Computed values

Ag3NbSe3Te (R3m) was studied in PBEsol, where its calculated smallest direct gap equals 1.676 eV. Within PBEsol, SnHg₂GeP₄ (No. 82) (remark: without LO-TO splitting) is found to have a highest zone-center phonon frequency of 358 cm-1. IrTi₂Mg (No. 225) (on the lattice of MgSc2Ir) was studied in HSE06, where its density of states within about 0.2 eV of the Fermi level equals 0.893 states/eV per atom and its mean Fermi velocity equals 2.389 10⁵ m/s. Within HSE12s, LiIn3Mn4Sn4 (I4mm) is found to have a net magnetic moment of 1.44 μB/atom. B₂Si₃GeP₂ (No. 5) was studied in HSE06, where its mean distance from Si to its 2 nearest neighbours equals 2.014 Å and its mean distance from Ge to its 2 nearest neighbours equals 2.075 Å. GaTi₃ (No. 194) (on the lattice of Ti3Sn) was studied in HSE12s, where its density of states within about 0.2 eV of the Fermi level equals 0.485 states/eV per atom. Within HSE06, AlNb₂Zr (No. 123) is found to have a bulk modulus of 128 GPa. Ge₅SSe₂Te₂ (No. 160) was studied in PBEsol (remark: without LO-TO splitting), where its highest zone-center phonon frequency equals 226 cm-1. Within r²SCAN, SnPtLi₂ (No. 216) is found to have a density of states within about 0.2 eV of the Fermi level of 0.317 states/eV per atom, a mean Fermi velocity of 10.02 10⁵ m/s, a Drude plasma energy (mean over directions) of 7.346 eV and a resistivity times mean free path, ρλ (mean over directions) of 9.339 10⁻¹⁶ Ω m². Within MS1, Ga₂InP₃ (No. 119) (-2.4% biaxial strain in the (001) plane) is found to have a volume of 21.6 Å³/atom. Within HSE06, Y₂C₃N₆ (No. 12) is found to have a calculated band gap of 3.57 eV. ordered Ba₀.₅Ca₀.₅As (No. 187) was studied in PBEsol, where its volume equals 30.5 Å³/atom. Within LAK, Al₅Cu₃ (No. 42) (on the lattice of Ag3Al5) is found to have a density of states within about 0.2 eV of the Fermi level of 0.367 states/eV per atom. GaSeBr (No. 11) (on the lattice of GaSeCl) was studied in SevenNet-0+D3(BJ) (machine-learned potential) (remark: doubtful: it relaxed to a cell whose proportions differ from the given one's by over 8%), where its lowest optical phonon at the zone centre (negative if imaginary) equals 45.85 cm⁻¹. GaInLi₂Te₄ (No. 82) (at 8 GPa) was studied in r²SCAN, where its volume equals 26.3 Å³/atom. When CdSiP2 (I-42d) is measured, the band gap is 2.2 eV (chalcopyrite, 0 K). Within r2SCAN0, CdSiP₂ chalcopyrite is found to have a calculated band gap of 2.80 eV.